* AgZn₂Ga in R3m, #160, In-for-Zn substitution (In_Zn) (site 1 of 2), dopant: In, 12.5%: r²SCAN unit-cell parameter a 2.965 Å, unit-cell parameter c 26.06 Å, average distance from the dopant site to its 12 nearest neighbors 2.910 Å, per-atom volume change ΔV/V_0 4.412 %
* Nb₆Mo₅Al in C2/m, #12: r²SCAN unit-cell parameter a 7.905 Å, b-axis length 13.67 Å, unit-cell parameter c 4.534 Å
* Ru₂Si in Pnma, #62: r²SCAN unit-cell parameter a 5.270 Å, b-axis length 4.008 Å, unit-cell parameter c 7.401 Å
* fergusonite GdNbO₄, Ta-for-Gd substitution (Ta_Gd), 1 out of 4: PBEsol unit-cell parameter a 6.912 Å, b-axis length 10.75 Å, unit-cell parameter c 5.041 Å, average distance from the dopant site to its 8 nearest neighbors 2.144 Å, per-atom volume change ΔV/V_0 -5.471 %
* Ru₅Pt₄ in I4/mmm, #139, Au-for-Pt substitution (Au_Pt), 1 out of 12: r²SCAN unit-cell parameter a 8.193 Å, unit-cell parameter c 3.845 Å, average distance from the dopant site to its 12 nearest neighbors 2.775 Å, per-atom volume change ΔV/V_0 0.526 %
* ordered Mg₀.₅Hg₀.₅Se in I-42d, #122, Ag-for-Mg substitution (Ag_Mg), 1 out of 10: r²SCAN unit-cell parameter a 6.048 Å, unit-cell parameter c 12.18 Å, average distance from the dopant site to its 4 nearest neighbors 2.609 Å, per-atom volume change ΔV/V_0 0.099 %
* CrCu₇ in Fm-3m, #225, Li-for-Cu substitution (Li_Cu) (next to 2 Cr and 10 Cu), 1 out of 28: r²SCAN unit-cell parameter a 7.266 Å, average distance from the dopant site to its 12 nearest neighbors 2.582 Å, per-atom volume change ΔV/V_0 0.259 %
* Lu2MnSe4 in I41/amd, Zr substituting for Lu, 1 in 8: PBEsol unit-cell parameter a 7.930 Å, unit-cell parameter c 11.20 Å, average distance from the dopant site to its 6 nearest neighbors 2.706 Å, per-atom volume change ΔV/V_0 -1.272 %
* NbMo₃S₃Se₅ in Cm, #8, Bi-for-Se substitution (Bi_Se) (site 3 of 5), 1 out of 10: r2SCAN+D3(BJ) unit-cell parameter a 26.24 Å, b-axis length 3.297 Å, unit-cell parameter c 5.722 Å, average distance from the dopant site to its 3 nearest neighbors 2.891 Å, per-atom volume change ΔV/V_0 1.203 %
* CaMgLaAg in P4mm, #99, Cd-for-Mg substitution (Cd_Mg), 1 out of 8: r²SCAN unit-cell parameter a 3.812 Å, unit-cell parameter c 7.873 Å, average distance from the dopant site to its 14 nearest neighbors 3.604 Å, per-atom volume change ΔV/V_0 -0.574 %
* CaLaZnIn in F-43m, #216: r²SCAN unit-cell parameter a 7.646 Å, ρ 5.337 g cm⁻³, mean NN distance 3.311 Å, shortest interatomic distance 3.311 Å
* ordered In₀.₈Al₀.₂P₀.₈As₀.₂ in I-4m2, #119, Zn-for-Al substitution (Zn_Al), 1 out of 5: r²SCAN unit-cell parameter a 4.135 Å, unit-cell parameter c 29.34 Å, average distance from the dopant site to its 4 nearest neighbors 2.427 Å, per-atom volume change ΔV/V_0 -0.066 %
* ordered GaSe₀.₅S₀.₅ in Pmn2₁, #31: HSE06+D3 unit-cell parameter a 3.669 Å, b-axis length 16.11 Å, unit-cell parameter c 6.351 Å, ρ 4.432 g cm⁻³, mean NN distance 2.362 Å, average interlayer spacing 8.056 Å
* Hf₅Zr₂C₃N₄ in Cm, #8, Ti-for-Zr substitution (Ti_Zr) (next to 3 C and 3 N), 1 out of 6: r²SCAN unit-cell parameter a 5.611 Å, b-axis length 3.240 Å, unit-cell parameter c 18.61 Å, average distance from the dopant site to its 6 nearest neighbors 2.266 Å, per-atom volume change ΔV/V_0 -0.939 %
* Sr₂AlNbO₆ in Fm-3m, #225, Ir-for-Al substitution (Ir_Al), 1 out of 4: r²SCAN unit-cell parameter a 7.835 Å, average distance from the dopant site to its 6 nearest neighbors 1.993 Å, per-atom volume change ΔV/V_0 1.832 %
* ordered W₀.₅Mo₀.₅RhCo₂ in Amm2, #38, Re-for-Mo substitution (Re_Mo), 1 out of 4: PBEsol unit-cell parameter a 4.131 Å, b-axis length 5.206 Å, unit-cell parameter c 9.024 Å, average distance from the dopant site to its 12 nearest neighbors 2.566 Å, per-atom volume change ΔV/V_0 -0.128 %